Simulation summary

(100)-oriented CaNi2Hg surface (Pmma, #51); RPBE (remark: relaxed again to a volume 8% larger than its try's); CO adsorption energy (RPBE) -1.89 eV
(112)-oriented AuSi surface (Imma, #74), slab: large; RPBE; CO adsorption energy (RPBE) -0.46 eV